| formula | space group | theory | bulk modulus [GPa] |
|---|---|---|---|
| tetragonal Cu₄SiP₈ | #88 | r2SCAN+rVV10 | 101 |
| orthorhombic RhRuO₄ | #65 | r²SCAN | 271 |
| YTi2O5 | Pmn21 | r2SCAN+U | 103 |
| tetragonal Zr₄NiIr | #97 | r²SCAN | 133 |
| triclinic Li₈AgTa₇O₂₄ | #1 | r²SCAN | 75 |
| MnSnI4 | P2/c | r2SCAN+rVV10 | 17 |
| tetragonal LiRhGe | #129 | r²SCAN | 63 |
| rhombohedral KZn₄Sb₃O₁₂ | #146 | r²SCAN | 127 |